Computed values

## indium antimonide (P3m1, trigonal), Pd-on-In substitution (Pd$_{\mathrm{In}}$), substituted fraction x = 1/18
HSE results
remark: doubtful
energy of substitution: 1.23 eV

## cadmium mercury telluride (CdHg$_6$Te$_7$) (Cm, monoclinic), Bi-on-Te substitution (Bi$_{\mathrm{Te}}$) (site 2 of 7), substituted fraction x = 1/21
HSE results
energy of substitution: 1.70 eV

## S5 Sn3 Te3 Zr1 (P3m1, trigonal), Br-on-S substitution (Br$_{\mathrm{S}}$) (site 1 of 5), substituted fraction x = 1/15
SevenNet-l3i5 (machine-learned potential) results
remark: doubtful: it includes the strain energy of another functional's geometry
energy of substitution: -0.35 eV

## Bi1 F1 O2 Pb1 (P2$_1$/m, monoclinic), Sn-on-Pb substitution (Sn$_{\mathrm{Pb}}$), substituted fraction x = 1/6
r²SCAN results
remark: doubtful: it includes the strain energy of another functional's geometry
energy of substitution: -0.07 eV

## rubidium fluoride (RbF$_2$) (I4/mmm, tetragonal), Cl-on-F substitution (Cl$_{\mathrm{F}}$), substituted fraction x = 1/16
GGA-PBEsol results
energy of substitution: 0.17 eV

## In2Al (C2/c), Ga substituting for Al, 1 in 8
GGA-PBEsol results
energy of substitution: -0.18 eV

## cesium lead arsenide (CsPbAs) (Cm, monoclinic), K-on-Cs substitution (K$_{\mathrm{Cs}}$), substituted fraction x = 1/12
MACE-MPA-0 (machine-learned potential) results
energy of substitution: 0.08 eV

## Pb7 S1 Te6 (P-1, triclinic), Al-on-Pb substitution (Al$_{\mathrm{Pb}}$) (site 4 of 4), substituted fraction x = 1/14
rev-vdW-DF2 results
remark: doubtful: it includes the strain energy of another functional's geometry
energy of substitution: 0.47 eV

## strontium ruthenium platinum germanide (Sr$_2$RuPt$_3$Ge$_4$) (P-4m2, tetragonal), Ag-on-Pt substitution (Ag$_{\mathrm{Pt}}$) (4-fold site), substituted fraction x = 1/9
SOGGA11 results
energy of substitution: 1.55 eV

## C1 Hf4 N4 Zr1 (I4mm, tetragonal), O-on-N substitution (O$_{\mathrm{N}}$) (site 1 of 4), substituted fraction x = 1/20
HSE results
remark: doubtful: it includes the strain energy of another functional's geometry
energy of substitution: -1.13 eV

## uranium palladium sulfide (U$_2$PdS$_4$) (Fdd2, orthorhombic), Pt-on-Pd substitution (Pt$_{\mathrm{Pd}}$), substituted fraction x = 1/4
GGA-PBEsol results
energy of substitution: 0.21 eV

## As2 In7 Sb5 (P1, triclinic), S-on-As substitution (S$_{\mathrm{As}}$) (site 2 of 2), substituted fraction x = 1/4
r2SCAN+SOC results
remark: doubtful: it includes the strain energy of another functional's geometry
energy of substitution: -0.04 eV

## Ba5 Bi2 O1 Te1 (P4/mmm, tetragonal), P-on-Te substitution (P$_{\mathrm{Te}}$), substituted fraction x = 1/4
PET-OMat-S (machine-learned potential) results
energy of substitution: 1.57 eV

## Li-Hf-Pt-Al compound LiHfPtAl (F-43m, cubic), Cd-on-Al substitution (Cd$_{\mathrm{Al}}$), substituted fraction x = 1/8
r²SCAN results
energy of substitution: 1.70 eV

## barium palladium silver antimonide (BaPdAgSb$_2$) (Cmme, orthorhombic), Sn-on-Sb substitution (Sn$_{\mathrm{Sb}}$) (4-fold site), substituted fraction x = 1/12
PET-MAD-S 1.6 (machine-learned potential) results
energy of substitution: 0.08 eV

## niobium diarsenide (C2/m, monoclinic), Co-on-As substitution (Co$_{\mathrm{As}}$) (8-fold site), substituted fraction x = 1/24
GGA-PBEsol results
energy of substitution: 2.76 eV